Simulation summary

formula	symmetry	system	theory	remark	result
(10-10)-oriented K5CuSb2 surface	R-3m	6.8-Å-thick slab	BLYP	-	work function 1.42 eV
(001)-oriented ReSeTe surface	F-43m	15.3-Å-thick slab	MACE-MPA-0 (machine-learned potential)	-	surface energy 0.39 J/m2
PdAsO4	I4_1md	-	HSE06 hybrid DFT	-	density of states within about 0.4 eV of the Fermi level 0.270 states/eV per atom
HfTiNbMn3	I4/mmm	-	BEEF-vdW	doubtful	volume 14.5 Å³/atom
Sr3YZn4	P4/mmm	neutral zinc vacancy defect (Vac_Zn) (8-fold site), supercell of 32 atoms	HSE06 hybrid DFT	-	density of states within about 0.4 eV of the Fermi level 0.576 states/eV per atom
(10-11)-oriented La2Pd6In surface	P-3m1	3.9-Å-thick slab	DFT (PBEsol)	-	computed band gap 0.00 eV
Nb3Se2	Fmmm	-	r²SCAN+D3(BJ)	-	volume 19.2 Å³/atom
Ir3CoSi2	Pmc21	-	HSEsol	-	computed band gap 0.00 eV
CdAt2	R-3m	sheet, 3 layers	LAK	-	mean electron effective mass 0.15 m_e
C15 TiCr2	-	yttrium-for-chromium substitution (Y_Cr), substituted fraction x = 1/16	DFT-LDA	doubtful: it includes the strain energy of another functional's geometry	substitution energy 3.55 eV
Pt6Ni5Si	C2/m	silver-for-nickel substitution (Ag_Ni) (site 3 of 3), substituted fraction x = 1/15	DFT (PBEsol)	doubtful	substitution energy 1.07 eV
(100)-oriented Y2Al3Si2 surface	C2/m	9.9-Å-thick slab	HSE06 hybrid DFT	-	density of states within about 0.2 eV of the Fermi level 0.465 states/eV per atom
TaVMo	P4/nmm	-	MACE-MPA-0 (machine-learned potential)	-	shear modulus (Hill average) 49.02 GPa; Young's modulus (Hill average) 137.5 GPa; elastic constant C11 399.2 GPa; elastic constant C12 141.4 GPa; elastic constant C13 157.4 GPa; elastic constant C33 417.2 GPa
FeNbF6	Fm-3m	-	DFT-LDA	-	density of states within about 0.4 eV of the Fermi level 0.579 states/eV per atom; spin polarisation near the Fermi level -91.90 %; largest spin moment on one atom 3.576 μB
Bi3AsS3	P2_1/m	-	r2SCAN meta-GGA	-	formation energy -0.28 eV/atom
Sn3Ge4	Cm	neutral Ge vacancy (site 3 of 8), 42-atom cell, Ge-rich	DFT (PBEsol)	doubtful: it relaxed to a cell whose proportions differ from the given one's by over 8%	formation energy 1.43 eV